First-principles data

Task: estimate the PBE0-D3(BJ) result for the gas-phase reaction NiI2 + H2 → NiHI + HI.
Answer: magnitude of the imaginary vibrational frequency at the first-order saddle point 468 cm^-1, d(H-H) of the breaking bond in the transition state 1.942 angstrom, length of the Ni-I bond being cleaved at the first-order saddle point 2.826 angstrom, transition-state I-H bond length (bond being formed) 1.639 angstrom and transition-state Ni-H bond length (bond being formed) 1.529 angstrom

Task: estimate the DFT-r2SCAN result for a Zn atom (bonded to 3 O; to 4 O without the defect; 2.25 Å from the defect) at interstitial H (charge -1; as a hydroxyl; nearest metals Zn at 2.2 Å, Zn at 2.3 Å, Zn at 2.4 Å, Zn at 2.6 Å and In at 2.8 Å) in amorphous InZnO_x (In/Zn = 1/3) (remark: such values missed their lab check; a learned potential made the glass; it may ionize in a larger cell; metals trap two of the electrons, and in HSE06 such forms are almost never as stable as charge +1).
Answer: ⁶⁷Zn quadrupole coupling constant (C_Q) 27.5 MHz and EFG asymmetry parameter η 0.39

Task: estimate the LDA on r2SCAN+rVV10 geometries result for a freestanding (110)-oriented film of rocksalt ZnO (Fm-3m, 16 cation layers thick) (nothing adsorbed on either face) (remark: not checked against measurements).
Answer: surface energy γ (mean of both faces) 1.8 J/m^2, energy relative to bulk wurtzite (P63mc) 399.3 meV per cation, energy of the crystal that it was cut from relative to the bulk wurtzite (P63mc) phase 216.6 meV per cation and magnitude of the vacuum-level step across the film 0.00 eV

Task: estimate the r2SCAN on rescaled PBEsol geometries result for a freestanding 0.73-nm-diameter nanowire oriented along the [111] direction of Pt (platinum) [Fm-3m, cubic] (19 atoms per unit cell).
Answer: largest atomic moment, m_max 0.62 μ_B, algebraically smallest magnetic moment on any atom (largest moment defined as positive) 0.18 μ_B and sum of local magnetic moments per 19-atom cell 4.58 μ_B

Q: What does harmonic transition-state theory on RPBE//rev-vdW-DF2 give for the dissociation of adsorbed BNB into adsorbed BN and B on Mo(110)?
A: The 200 °C forward rate constant, log10(k/s⁻¹) is 0.3, the 300 °C forward rate constant, log10(k/s⁻¹) is 2.5, the 400 °C forward rate constant, log10(k/s⁻¹) is 4.0 and the 300 °C reverse rate constant per site at unit coverages, log10(k/s⁻¹) is 3.4.

Task: estimate the DFT-HSE06 result for a copper-on-magnesium substitution in normal spinel magnesium aluminum oxide (remark: this method missed its lab check on levels).
Answer: E_ZPL (hole capture, initial charge -1) 4.11 eV, Franck-Condon shift d_FC for capture of a hole by a center of charge -1 1.04 eV, mean phonon energy E_ph for capture of a hole by the -1 charge state 88 meV, lower bound on the HR factor for hole capture at charge -1 11.9, classical barrier for nonradiative hole capture in charge state -1 2.25 eV and peak emission energy E_em for hole capture at charge -1 (if radiative) 3.07 eV

Task: estimate the DFT (LDA) result for Mg/Si co-doped zinc-blende GaN (8.33% Mg and 8.33% Si, as fractions of cation sites) (fully relaxed, single Ga40Mg4Si4N48 SQS) (remark: not checked against measurements).
Answer: a 4.444 angstrom

Q: What does DFT-r2SCAN give for Ge dangling-bond defect of the Ge_2O≡Ge type near the interface of SiO2 on Ge(001) (0.6 Å into the Ge from interface 1, total charge +1, reaction: Ge-H + H on an anion → bare Ge + H2) (remark: one path at one site in one model; not checked against measurements)?
A: The initial state (IS) energy with the noninteracting neutral dangling bond, H2 gas molecule and Ge valence-band-edge hole as the reference is -0.78 eV.

Task: estimate the optB86b-vdW result for an antiparallel-stacked ZrSe2 bilayer in the AbC AcB configuration (1 GPa out-of-plane compression, bottom-to-top site notation, anions capitalized) (remark: not checked against measurements).
Answer: E_v vs. top-surface vacuum level -5.610 eV and E_CBM − E_vac (top side) -5.292 eV

Task: estimate the RPBE on rescaled r2SCAN geometries result for a free-standing 0.64 nm thick (001) film of TiSi2 [Fddd] (with a the shortest axis and c the longest, 3 atomic layers) (remark: this method missed its lab check on elements' work functions).
Answer: Φ 3.69 eV

Task: estimate the DFT-r2SCAN result for a Ga atom (bonded to 5 O; 3.24 Å from the defect) at interstitial H (charge -1; as H on metal; nearest metals In at 1.7 Å, Ga at 2.3 Å, In at 3.0 Å, Ga at 3.2 Å and Ga at 3.2 Å) in amorphous InGaO_x (In/Ga = 3/1) (remark: not checked against measurements; a learned potential made the glass; the structure isn't a minimum in HSE06; usually not the lowest form at this charge; includes a lasting rearrangement of the glass; without the cell's charged background, about 0.2 eV higher per unit of positive charge; with the core hole its sign may differ).
Answer: Ga 1s XPS binding energy shift (initial-state approximation) referenced to the mean of all Ga sites in the defect-free film -0.05 eV and change in the atom's initial-state Ga 1s binding energy on introducing the defect 0.26 eV

Q: What does r2SCAN with a full core hole give for an O atom (of a hydroxyl; neighbours Ga at 2.04 Å (which has 5 O), Ga at 2.07 Å (5 O), Zn at 2.13 Å (5 O); H at 0.974 Å; 0.97 Å from the defect) at interstitial H (charge +1; as a hydroxyl; nearest metals Ga at 2.3 Å, Zn at 2.4 Å, Ga at 2.5 Å, Ga at 2.9 Å and In at 3.3 Å) in a-InGaZnO (In:Ga:Zn = 2:1:2) (broadening width 1 eV, energies corrected to reproduce the experimental peak in ZnO) (remark: not checked against measurements; a learned potential made the glass; includes a lasting rearrangement of the glass)?
A: The oxygen K-edge photoabsorption cross section at peak 1 of 3 is 2.15 Mb, the maximum cross-section σ_max of O K-edge absorption peak 2 of 3 is 0.78 Mb and the absolute height of the 3rd of 3 oxygen K-edge absorption peaks is 0.60 Mb.